DFT results

At the r2SCAN level, ScIrS₃ in Pnma, No. 62 shows a rigidity modulus of 43 GPa and a Young's modulus (Y) of 116 GPa.
At the r2SCAN+U level, Ti6IrNbO16 in C2 shows a bulk modulus B of 220 GPa.